Simulation summary

- clean monoclinic HfO2(001) surface, O atom (in C6H15O3Si; bonded to C and Si) of reacted Si(OEt)4 (split into C6H15O3Si (on Hf and O) and C2H5O (on Hf)), adsorption density 0.95 nm⁻²: PBEsol ΔSCF on r2SCAN+rVV10 geometries (remark: its lab check passed, but had no case like this; the surface is metastable, as it has a lower form; other products may be lower) O 1s binding energy (referenced to the vacuum level of the adsorbate-free surface, calibrated to one measured line) 538.68 eV, E_B(O 1s) − E_B(substrate O 1s) 2.50 eV